hexagonal WO3 (tungsten oxide) (space group P6/mmm)
functional: r2SCAN meta-GGA
mean distance to the nearest neighbour: 1.989 Å
lattice constant a: 3.614 Å
lattice constant c: 3.782 Å
mean distance from the W site to its 8 nearest neighbours: 2.038 Å

orthorhombic CsGaTe2 (cesium gallium telluride) (space group Ama2), under +2.25% shear between [100] and [001]
functional: HSE06 hybrid DFT
electron effective mass: 0.74 m_e

SnBe3S3Se (space group Pmm2)
functional: mBEEF
hole mass (harmonic mean over directions): 0.531 m_e

Sc2InGaO6 (space group R3), +1.5% uniaxial strain along [11-20], other dimensions held
functional: DFT (PBEsol)
remark: doubtful
hole mass (harmonic mean over directions): 1.932 m_e

tetragonal Pt2CoAl2 intermetallic (space group I4/mmm)
functional: PET-OMat-S (machine-learned potential)
formation energy: -0.57 eV/atom

rhombohedral Ni3Te4 (nickel telluride) (space group R-3m)
functional: r2SCAN meta-GGA
volume: 20.6 Å³/atom

tetragonal Hf3V2C3N2 (space group I4/mmm)
functional: HSE06 hybrid DFT
density of states within about 0.2 eV of the Fermi level: 0.342 states/eV per atom

tetragonal Fe4Ir2GaSi (iron iridium gallium silicide) (space group P-4m2)
functional: DFT (PBEsol)
volume: 12.2 Å³/atom

triclinic C6H2B2Cl2Se4 (space group P-1)
functional: rVV10
volume: 18.7 Å³/atom

W3VS8 (space group P-6m2)
functional: BEEF-vdW
density of states within about 0.4 eV of the Fermi level: 0.144 states/eV per atom
spin polarisation near the Fermi level: -33.71 %
largest spin moment on one atom: 0.817 μB

trigonal V2Re2S3Te5 (space group P3m1)
functional: PBEsol+DMFT
calculated band gap: 0.00 eV

rhombohedral Cd7ZnSeTe7 (space group R3m)
functional: DFT (PBEsol)
hole mass (harmonic mean over directions): 0.149 m_e

monoclinic Li6H2ClF3 (space group Cm)
functional: r²SCAN+D3(BJ)
calculated band gap: 5.29 eV

orthorhombic Hf4TiW intermetallic (space group Amm2)
functional: DFT-LDA
remark: doubtful: it includes the strain energy of another functional's geometry
formation energy: 0.11 eV/atom

monoclinic Cu2B2S3Se (space group Pc), uniaxial strain ε = -3% along [100]
functional: r2SCAN meta-GGA
lattice constant a: 5.612 Å
lattice constant b: 7.247 Å
lattice constant c: 5.850 Å
density: 4.631 g/cm³
mean distance to the nearest neighbour: 2.023 Å
shortest distance from S to its first shell of neighbours: 1.912 Å

trigonal Ti3W3Al2C4 (titanium tungsten aluminum carbide) (space group P3m1), uniaxial strain ε = -0.8% along [0001]
functional: r2SCAN meta-GGA
volume: 12.2 Å³/atom

monoclinic TiPd2Ag4 intermetallic (space group C2/m)
functional: EAM (force field)
remark: doubtful: it relaxed to a cell whose proportions differ from the given one's by over 8%
shear modulus (Hill average): 34.84 GPa
Young's modulus (Hill average): 95.73 GPa
Poisson's ratio (Hill average): 0.374
longitudinal speed of sound in a polycrystal: 4.165 km/s
transverse speed of sound in a polycrystal: 1.870 km/s
elastic Debye temperature: 246.8 K

In2Ga2S5Se (space group C2)
functional: SCAN
volume: 20.7 Å³/atom

Mg2PdAu3Zn10 (space group Cm)
functional: DFT (PBEsol)
formation energy: -0.23 eV/atom

monoclinic CaSb4 (calcium antimonide) (space group P21/c)
functional: r2SCAN meta-GGA
calculated band gap: 0.63 eV

rhombohedral Ca4S3 (calcium sulfide) (space group R-3m)
functional: DFT-LDA
remark: without LO-TO splitting
highest zone-center phonon: 300 cm-1

monoclinic SnMoSe3Te (space group Pm)
functional: DFT-LDA
volume: 23.6 Å³/atom

hexagonal SrPdNi4 intermetallic (space group P-6m2)
functional: PET-OMat-S (machine-learned potential)
formation energy: -0.08 eV/atom

TiSiO4 (space group I41/a), +1.5% uniaxial strain along [110]
functional: r2SCAN meta-GGA
energy relative to the unstrained cell: 1.940 meV/atom
uniaxial stress, positive in tension: 4.885 GPa

hexagonal WN (tungsten nitride) (space group P63mc), ε_biax = +1.6% in the (0001) plane
functional: r2SCAN meta-GGA
strain normal to the (0001) plane: -1.074 %

orthorhombic Co3Pt2PdNi2 intermetallic (space group Pmmm), uniaxial strain ε = -1.2% along [001]
functional: r2SCAN meta-GGA
volume: 12.6 Å³/atom

TbOF (space group Cmme)
functional: N12
magnetic moment: 0.00 μB/atom

monoclinic LaPtAl intermetallic (space group C2/m), cell parameters taken from LaNiAl
functional: DFT (PBEsol)
elastic Debye temperature: 216.7 K

monoclinic InNbO4 (indium niobium oxide) (space group P2/c), uniaxial strain ε = +1.5% along [010]
functional: r2SCAN meta-GGA
remark: doubtful
electron effective mass: 1.16 m_e

orthorhombic Mg2BiPO6 (space group Cmcm)
functional: MACE-MPA-0 (machine-learned potential)
formation energy: -2.46 eV/atom

SbAlO3 (space group R3m)
functional: HSE06+BSE
median energy of the optical transitions: 6.618 eV

Ba3Fe2GeO9 (space group P-3m1)
functional: SevenNet-l3i5 (machine-learned potential)
volume: 13.2 Å³/atom